DFT results

Cu2GeK2S4 in P2/c; r2SCAN; hole eff. mass (3° from c) 1.8 m0; hole eff. mass (b direction) 2.3 m0; m_h* (3° from a*) 14 m0
AuLaS2 in P2_1/m; r2SCAN+rVV10; hole eff. mass (b direction) 0.24 m0; hole effective mass along a 1.9 m0
Br6CsNbTl in C2/c; r2SCAN+rVV10; hole eff. mass (b direction) 2.7 m0; m_h* (2° from a*) 2.7 m0; hole eff. mass (2° from c) 41 m0
Cl4CsH2Rb in I422; r2SCAN+rVV10; m_h* (ab plane) 1.6 m0; hole mass parallel to the c-axis 19 m0
chalcopyrite AgAlSe2; r2SCAN; m_h* (ab plane) 1.4 m0; hole mass parallel to the c-axis 0.99 m0
RbOCN in Ima2; r2SCAN; hole mass parallel to the c-axis 2.8 m0; hole eff. mass (b direction) 2.9 m0; hole effective mass along a 39 m0
BaCuHoTe3 in Cmcm; r2SCAN+rVV10; hole effective mass along a 0.26 m0; hole mass parallel to the c-axis 0.68 m0; hole eff. mass (b direction) 0.82 m0
BaCaO48P12Zr8 in P-1; r2SCAN; effective hole mass along a direction 17 degrees from the crystallographic b axis 26 m0; hole effective mass at 14° from [1−1−1] 36 m0; m_h* (25° from a*) 39 m0
TmAlS3 in Ama2; r2SCAN+rVV10; hole eff. mass (b direction) 0.91 m0; hole effective mass along a 2.7 m0; hole mass parallel to the c-axis 5.0 m0
C7H6BrNO in P212121; r2SCAN+rVV10; hole eff. mass (b direction) 1.1 m0; hole effective mass along a 2.6 m0; hole mass parallel to the c-axis 14 m0
BaCo4LuO7 in Cc; r2SCAN+U; hole eff. mass (6° from c) 6.1 m0; m_h* (6° from a*) 8.0 m0; hole eff. mass (b direction) 19 m0
SiTe2 in P2_1/c; r2SCAN+rVV10; hole effective mass at 2° from [10−1] 0.34 m0; hole eff. mass (b direction) 0.67 m0; hole effective mass at 2° from [101] 0.72 m0
CsFeH3CP2O10 in P2_1/c; r2SCAN+U+rVV10; hole mass parallel to the c-axis 2.2 m0; hole eff. mass (b direction) 33 m0
Cl2Co2F5K3 in Imm2; r2SCAN+U; hole mass parallel to the c-axis 16 m0; hole effective mass along a 16 m0
F12Fr2KMo3 in R-3m; r2SCAN+U; m_h* (ab plane) 2.8 m0
KBBr4 in Pmn21; r2SCAN+rVV10; hole eff. mass (b direction) 1.5 m0; hole effective mass along a 2.8 m0; hole mass parallel to the c-axis 14 m0